First-principles data

With r2SCAN meta-GGA, we obtain for a Sc atom occupying a Ga lattice site neighboring a Si atom occupying a Ga lattice site in gallium(III) nitride (charge +1, C1 symmetry, local vibrational mode: the 5th highest of 7, in a phonon gap) a mode kinetic energy fraction on the defect Si of 0.39, a mode KE fraction on one nearby Sc of 0.10, a normalized kinetic energy distribution (KED) weight in the mode for a neighboring N atom 1.77 Å away from the defect's Si of 0.10, a normalized kinetic energy distribution (KED) weight in the mode for a neighboring N atom 1.78 Å away from the defect's Si of 0.07, a normalized kinetic energy distribution (KED) weight in the mode for a neighboring N atom 1.75 Å away from the defect's Si of 0.06 and a normalized kinetic energy distribution (KED) weight in the mode for a neighboring N atom 1.79 Å away from the defect's Si of 0.05.